Relaxed structures from a DFT study of the reaction WOF4* → WOF3* + F* on Si-terminated tetragonal WSi2(112) precovered with 4.8 CH3 per nm²

They can include metastable forms and reference structures, such as a clean host or a free molecule. Learned potentials proposed many of the starting structures, and made any amorphous part.

A slab (C6H18Si60W24), relaxed in rev-vdW-DF2 with the first 48 atoms held:
108
Lattice="12.8777 0 0 -3.2607 9.6582 0 0 0 27.5" pbc="T T F"
Si 3.079 3.092 6
Si 9.518 3.092 6
Si -0.154 6.311 6
Si 6.285 6.311 6
Si 3.051 9.531 6
Si 9.49 9.531 6
Si 5.51 2.3 6.67
Si 11.949 2.3 6.67
Si 2.276 5.519 6.67
Si 8.715 5.519 6.67
Si -0.957 8.739 6.67
Si 5.482 8.739 6.67
W 1.479 1.485 7.322
W 7.918 1.485 7.322
W 4.685 4.705 7.322
W 11.124 4.705 7.322
W 1.451 7.924 7.322
W 7.89 7.924 7.322
Si 3.887 0.671 7.973
Si 10.326 0.671 7.973
Si 0.654 3.89 7.973
Si 7.093 3.89 7.973
Si 3.86 7.109 7.973
Si 10.299 7.109 7.973
Si 3.085 3.098 8.643
Si 9.524 3.098 8.643
Si -0.148 6.317 8.643
Si 6.29 6.317 8.643
Si 3.057 9.537 8.643
Si 9.496 9.537 8.643
W 5.493 2.283 9.294
W 11.932 2.283 9.294
W 2.26 5.503 9.294
W 8.699 5.503 9.294
W -0.973 8.722 9.294
W 5.465 8.722 9.294
Si 1.462 1.468 9.946
Si 7.901 1.468 9.946
Si 4.668 4.688 9.946
Si 11.107 4.688 9.946
Si 1.435 7.907 9.946
Si 7.874 7.907 9.946
Si 3.893 0.676 10.616
Si 10.332 0.676 10.616
Si 0.66 3.896 10.616
Si 7.099 3.896 10.616
Si 3.866 7.115 10.616
Si 10.304 7.115 10.616
W 9.525 3.097 11.246
W 6.278 6.307 11.234
W 9.507 9.553 11.24
W 3.078 3.105 11.265
W -0.145 6.311 11.262
W 3.06 9.54 11.253
Si 5.506 2.314 11.892
Si 11.948 2.3 11.87
Si 2.286 5.512 11.893
Si 8.678 5.547 11.884
Si -0.959 8.739 11.877
Si 5.508 8.707 11.885
Si 1.469 1.462 12.769
Si 7.89 1.462 12.775
Si 4.712 4.739 12.789
Si 11.082 4.686 12.765
Si 1.43 7.898 12.785
W 3.909 0.685 13.131
W 7.123 3.915 13.145
W 3.88 7.145 13.147
W 10.315 7.126 13.13
Si 7.748 7.778 13.06
W 10.352 0.691 13.16
W 0.676 3.919 13.18
Si 9.475 3.061 13.844
Si 3.002 9.515 13.849
Si 9.467 9.457 13.818
Si 3.072 3.073 13.852
Si -0.2 6.298 13.863
Si 11.975 2.323 14.339
Si 6.148 6.17 14.325
Si 5.565 2.326 14.518
Si 8.831 5.484 14.484
Si 2.258 5.657 14.525
Si -0.903 8.781 14.5
Si 5.451 8.823 14.481
C 5.923 5.933 16.225
C 5.49 2.199 16.421
C 9.124 5.466 16.369
C 2.14 5.577 16.427
C -0.938 8.79 16.402
C 5.445 9.128 16.363
H 8.487 0.539 16.513
H 6.169 4.901 16.508
H 10.193 5.244 16.525
H 4.885 6.151 16.51
H 4.958 1.285 16.725
H 1.212 5.078 16.739
H 2.055 0.142 16.753
H 6.508 2.18 16.841
H 4.962 3.067 16.843
H 2.994 5.016 16.838
H 8.918 6.458 16.798
H 2.166 6.596 16.847
H 6.578 6.604 16.798
H -1.659 8.064 16.804
H 0.066 8.55 16.785
H 6.442 8.93 16.787
H 8.519 4.712 16.892
H 4.695 8.526 16.894
